Compound & Space group & System & Functional & Remark & Result \\
\hline
PtPd3Ge2Si2 & Amm2 & cell parameters taken from PtNi3Ge2Si2 & DFT-PBEsol & - & ρ(300 K) 9.9 uOhm cm \\
BaAg2Br8 & I422 & uniaxially strained by -1% along [110] & DFT-r2SCAN & doubtful: it relaxed to a cell whose proportions differ from the given one's by over 8%; without LO-TO splitting & highest Γ-point phonon frequency 246 cm-1 \\
CsLiS & P4/nmm & - & DFT-PBEsol & - & c33 26.50 GPa; c44 14.82 GPa; isotropic Poisson ratio (VRH) 0.225; vL (polycrystal) 3.355 km s⁻¹; S-wave velocity of the polycrystalline material 1.998 km s⁻¹; elastic-constant Debye temperature TD 225.0 K \\
Zr2S3Te & P3m1 & - & HSE06+D3(BJ) & - & bulk modulus 42 GPa \\
HfTaNb2N4 & P4mm & - & r²SCAN+SOC & - & average volume per atom 10.9 Å^3/atom \\
Ga5PAs4 & I-4m2 & - & PET-OMAD-S (machine-learned potential) & - & c44 49.83 GPa; isotropic Poisson ratio (VRH) 0.258; hardness (Vickers, empirical estimate) 5.770 GPa; vL (polycrystal) 4.800 km s⁻¹; S-wave velocity of the polycrystalline material 2.740 km s⁻¹; elastic-constant Debye temperature TD 322.8 K \\
RuRh3 & P63/mmc & - & DFT-r2SCAN & - & ρ(300 K) 13.7 uOhm cm \\
Li2YAlSeS3 & Pm & on the lattice of Li2YScSeS3 & rSCAN & - & calculated minimum direct energy gap 2.104 eV \\
ZnGeS3 & R-3 & - & DFT-PBEsol & - & formation energy from the elements -0.39 eV per atom \\
AsSeBr & P21/m & - & HSE06+D3 & - & lowest zone-centre optic mode frequency (negative when imaginary) -26.46 cm-1 \\
ZnAu2Sn & Pm & - & SevenNet-l3i5 (machine-learned potential) & doubtful: it relaxed to a cell whose proportions differ from the given one's by over 8% & average volume per atom 20.7 Å^3/atom \\
CdSn3Se4 & P4/mmm & sheared by +1.5% between the [100] and [001] axes & DFT-HSE06 & - & mean density of states in a window of roughly ±0.2 eV centred on EF 0.046 states/eV per atom; ΔE vs. the undeformed cell 0.340 meV/atom; shear stress component 0.274 GPa \\
Zr3B4 & Immm & cell parameters taken from Nb3B4 & DFT-r2SCAN & without LO-TO splitting & highest Γ-point phonon frequency 848 cm-1 \\
In2MnZnF6 & Fm-3m & (110) plane strained biaxially by +1% & r²SCAN+rVV10 & - & average volume per atom 14.4 Å^3/atom \\
WPt2Cu & P4/mmm & - & DFT-PBEsol & - & c13 205.2 GPa; c33 332.9 GPa; c44 146.2 GPa; isotropic Poisson ratio (VRH) 0.299; vL (polycrystal) 4.730 km s⁻¹; S-wave velocity of the polycrystalline material 2.534 km s⁻¹ \\
Al5P2AsSb2 & I-4m2 & - & evGW0@r²SCAN & - & calculated band gap 1.64 eV \\
Zr2S4Br3Cl & P1 & - & DFT (LDA) & - & hole effective mass (harmonic mean over directions) 1.321 m_0 \\
CdAs2PbO6 & R3 & - & DFT-PBEsol & - & Voigt–Reuss–Hill shear modulus 13.90 GPa; aggregate Young's modulus Y (VRH) 36.54 GPa; c11 80.26 GPa; c12 46.40 GPa; c13 9.48 GPa \\
MgTiCuZn & F-43m & - & DFT-HSE06 & - & average volume per atom 15.3 Å^3/atom \\
ZnGePAs & R3m & at a pressure of 2 GPa & DFT-PBEsol & - & lowest zone-centre optic mode frequency (negative when imaginary) 61.96 cm-1 \\
Sn2Ge3S2Te3 & Cm & uniaxially strained by +0.5% along [100] & DFT-PBEsol & without LO-TO splitting & highest Γ-point phonon frequency 232 cm-1 \\
Zn2Cd4Te5Se & Cm & - & Stillinger-Weber (force field) & - & average volume per atom 30.9 Å^3/atom \\
inverse Heusler Mn2CoSi & - & - & PET-OMat-S (machine-learned potential) & - & lowest zone-centre optic mode frequency (negative when imaginary) 259.3 cm-1 \\
Mg4Se3Te & Cm & uniaxially strained by -0.5% along [010] & DFT (LDA) & - & average volume per atom 27.6 Å^3/atom \\